clean Si(001)-(2×1) with its surface layer replaced by Sb, neutral N atom on Si's site, cell cross-section 2.36 nm² parallel to the surface by r2SCAN+rVV10 (remark: this method missed its lab check; includes a rearrangement of the surface) -> segregation energy from the ninth atomic layer to the second atomic layer (negative if favourable) -0.51 eV, segregation energy from the ninth atomic layer to the third atomic layer (between the dimer rows) (negative if favourable) 0.14 eV, segregation energy from the ninth atomic layer to the third atomic layer (under a dimer row) (negative if favourable) -0.49 eV, segregation energy from the ninth atomic layer to the fourth atomic layer (between the dimer rows) (negative if favourable) 0.06 eV, segregation energy from the ninth atomic layer to the fourth atomic layer (under a dimer row) (negative if favourable) -0.27 eV, segregation energy from the ninth atomic layer to the sixth atomic layer (negative if favourable) 0.00 eV